First-principles data

crystal  space group  system  theory  remark  result
CsPrF4  R-3m  -  r2SCAN+rVV10  -  elastic shear modulus 24 GPa; elastic modulus 62 GPa
Mg6Cu16Si7-type Zr6Ni16Ge7  -  H_{i} defect  r²SCAN  in a cell of 29 atoms  Eb of one added H atom 0.76 eV; ΔV on adding one H atom 0.3 Å3
Li3Ti3V5Co8Si8  Pmm2  -  r²SCAN  -  bulk modulus 188 GPa
CeTbSe3  R3c  -  r²SCAN  -  elastic shear modulus 19 GPa; elastic modulus 52 GPa
Tl4MoO5  P2_13  (100) facet  r²SCAN  -  surface energy σ 0.1 J m⁻²
KSbS2  R-3  -  HSE  -  atomic volume 32 Å³/atom
Na2Ba3HgAs2S2  P-3m1  -  r²SCAN  -  atomic volume 32 Å³/atom
Ni(BF4)F  P-1  (100) surface  r2SCAN+U+rVV10  -  surface energy σ 0.4 J m⁻²
CrRuP  P-62m  -  GGA-PBEsol  -  net spin moment 0.0 μ_B/atom
Cu3Zn2TaO6  C2/m  -  the study of doping limits (r2SCAN, against HSE06's band edges)  -  p-type dopability limit above the valence band edge 0.10 eV; E_CBM − E_pin for n-type doping 1.72 eV
Nd3Cu3Sb4  R3m  -  r2SCAN+rVV10  -  ρ 7.18 g/cm³; energy above the lowest-energy combination of other phases 124 meV/atom; density of states at the Fermi level 0.12 per eV per atom
HfCoSi  Pnma  -  r²SCAN  -  spin polarization of the current (negative for minority spin) -11 %; minimum directional plasma frequency 1.80 eV; maximum plasma frequency over all directions 1.91 eV; ρ0λ 32.8 10⁻¹⁶ Ω m²; ρλ along the best axis 30.3 10⁻¹⁶ Ω m²; (ρλ)_max (worst axis) 35.2 10⁻¹⁶ Ω m²
NaSrAlH2F4  P321  -  r2SCAN+rVV10  -  atomic volume 12 Å³/atom
CsLa3SnTe3  P2_1/m  -  r2SCAN+rVV10  -  calculated electronic band gap 0.1 eV
Ni19FeO20  P-1  -  r2SCAN+U  -  calculated electronic band gap 2.2 eV
CaY3Ge3  R3c  -  r²SCAN  -  ΔEf -0.9 eV per atom